Simulation summary

At the r2SCAN level, Br2LiO4Sb3 (space group Amm2, no. 38) shows an electron effective mass m* of 0.57 m0.
According to r2SCAN, Cu2GeHgS3Se (space group Cm, no. 8) has an electron effective mass m* of 0.09 m0.
At the r2SCAN level, Pd2AuF8 (space group C2/m) shows an electron effective mass m* of 1.40 m0.
At the r2SCAN level, Cr4InNiS8 (space group F-43m, no. 216) shows an electron effective mass m* of 1.60 m0.
At the r2SCAN+U level, O3SrV (space group P2_1/m, no. 11) shows an electron effective mass m* of 2.70 m0.
At the r2SCAN level, H14O2Sr9 (space group P-3, no. 147) shows an electron effective mass m* of 1.20 m0.
According to r2SCAN+rVV10, CsMnSb (space group P4/nmm) has an electron effective mass m* of 0.49 m0.
According to r2SCAN, C3CsMnN3S3 (space group P2_1/c, no. 14) has an electron effective mass m* of 27.00 m0.
According to r2SCAN, AgF5Te (space group C2/c, no. 15) has an electron effective mass m* of 0.51 m0.
According to r2SCAN+rVV10, Br6PbRbTb (space group P-31c, no. 163) has an electron effective mass m* of 5.20 m0.
At the r2SCAN level, CaLa2Cu2O6 (space group I4/mmm) shows an electron effective mass m* of 1.30 m0.
According to r2SCAN+U, H4Ni5O12V2 (space group C2/m, no. 12) has an electron effective mass m* of 9.50 m0.
At the r2SCAN+rVV10 level, Rb2Se6TiY2 (space group C2/m, no. 12) shows an electron effective mass m* of 2.20 m0.
At the r2SCAN+rVV10 level, CaCdSbI (space group R-3m) shows an electron effective mass m* of 0.17 m0.
According to r2SCAN, RbBeAsO4 (space group Pna21) has an electron effective mass m* of 0.52 m0.
According to r2SCAN+U, CaMg14MnO16 (space group P4/mmm, no. 123) has an electron effective mass m* of 0.37 m0.
According to r2SCAN+rVV10, C12H12O3 (space group P-1) has an electron effective mass m* of 3.70 m0.
At the r2SCAN+rVV10 level, Ag2I6Pt (space group P-31m, no. 162) shows an electron effective mass m* of 1.80 m0.
According to r2SCAN, Ag3B5O9 (space group P212121) has an electron effective mass m* of 0.84 m0.
At the r2SCAN+rVV10 level, CdH2O8S2 (space group P2_1/c, no. 14) shows an electron effective mass m* of 0.64 m0.
At the r2SCAN level, GaO8Sb2Tl (space group Cmmm, no. 65) shows an electron effective mass m* of 0.21 m0.
At the r2SCAN+rVV10 level, Rb2AgPSe4 (space group P-1) shows an electron effective mass m* of 0.57 m0.
According to r2SCAN, Li4PuSe8Y3 (space group R-3m, no. 166) has an electron effective mass m* of 9.60 m0.
According to r2SCAN+rVV10, BiCaCl6Na (space group P-31c, no. 163) has an electron effective mass m* of 2.50 m0.